{"compound": "cubic Si", "space_group": "Fd-3m", "system": "Fe_i at the interstitial-type Frank partial, Burgers vector 1/3⟨111⟩, line along ⟨110⟩, fault plane (111), core structure: 5/7 ring, with every atom fourfold, one defect per 15.4 Å of line", "method": "HSE06 on r2SCAN geometries", "remark": "the same calculation in r2SCAN missed its lab check", "binding energy to the dislocation (positive if they attract, charge +1) [eV]": 0.51, "binding energy to the dislocation (positive if they attract, charge 0) [eV]": 0.46}
{"compound": "hexagonal SiC", "space_group": "P6_3mc", "system": "Si vacancy at the Si-core 30° Shockley partial in the basal plane, 4H polytype, Burgers vector 1/3⟨1-100⟩, line along ⟨11-20⟩, glide plane (0001), core structure: glide set, with its core atoms paired along the line, one defect per 12.3 Å of line", "method": "HSE06 on r2SCAN geometries", "remark": "the same calculation in r2SCAN missed its lab check in Si; a neighbour fills the vacancy at the core or in the bulk", "binding energy to the dislocation (positive if they attract, Fermi level 0.72 eV above the valence band) [eV]": 1.98, "binding energy to the dislocation (positive if they attract, Fermi level 2.96 eV above the valence band) [eV]": 2.62}